At the r2SCAN+U level, layered lithium chromium oxide (T = 300 K) shows a lattice thermal conductivity of 15 W m-1 K-1, a κ_lat without phonon-isotope scattering of 16 W m-1 K-1, a lattice thermal conductivity at a grain size of 100 nm of 12 W m-1 K-1, a thermal diffusivity α (lattice only) of 4.4 mm²/s, a CV per unit volume of 3.48 MJ/(m³ K) and a heat-capacity-weighted anharmonic phonon linewidth as a percentage of frequency of 2.3.

At the r2SCAN+U level, MnSc2SnO6 [R3] shows a frequency of the highest phonon mode of 677 cm-1, a highest zone-centre LO frequency of 677 cm-1, an average phonon frequency ⟨ω⟩ of 351 cm-1, a Debye characteristic temperature from the first moment of the phonon spectrum of 674 K, a largest phonon DOS gap of 15 cm-1 and a zero-point energy correction of 65.3 meV atom⁻¹.